Computed values

r²SCAN+rVV10 gives CsLiAs [C2/m] a hole mass (at 7° from a) of 0.42 m_e, a hole mass (at 7° from the normal to the ab plane) of 1.8 m_e and a hole mass (along b) of 18 m_e.

DFT-r2SCAN predicts that ZnCePN [R$\bar{3}$m] has an energy above hull of 0.0 meV/atom, a cohesive energy of 4.59 eV/atom and a density of 6.04 g/cm³.

DFT-r2SCAN predicts that Rh$_{2}$CoW [Amm2] has a mean Bader charge (W) of 0.99 e, a mean Bader charge (Co) of 0.06 e and a mean Bader charge (Rh) of -0.52 e.

DFT-r2SCAN gives Sr2Au4GaSi3 [P-4m2] a shear modulus of 39.0 GPa, a Young's modulus of 102 GPa, a Poisson ratio of 0.31, a density of 9.18 g/cm³, a hydrostatic bulk modulus of 90.7 GPa and a universal anisotropy index of 0.30.

r²SCAN+rVV10 gives C$_{14}$H$_{10}$FN$_{3}$O [P$\bar{1}$] a hole mass (at 6° from c) of 2.6 m_e, a hole mass (at 9° from the normal to the bc plane) of 9.1 m_e and a hole mass (at 8° from the normal to the ac plane) of 26 m_e.

DFT-r2SCAN predicts that ReAc$_{2}$O$_{5}$ [I4/m] has a formation energy of -3.06 eV per atom.

r²SCAN+U shifted to the HSE06 gap gives VTaCa$_{2}$O$_{6}$ [P2$_{1}$/c] a refractive index at long wavelengths of 2.10, an electronic permittivity of 4.42, a refractive index at 589 nm of 2.18, a birefringence at long wavelengths of 0.041, a birefringence at 589 nm of 0.063 and an onset of direct absorption at 1 per μm of 2.85 eV.

DFT-r2SCAN predicts that magnesium orthosilicate [Fddd] has an electrons per atom (filled shells, Si 3p) of 0.9, a band centre from the valence band top (filled shells, Si 3p) of -3.90 eV, an electrons per atom (filled shells, O 2p) of 5.3 and a band centre from the valence band top (filled shells, O 2p) of -2.31 eV.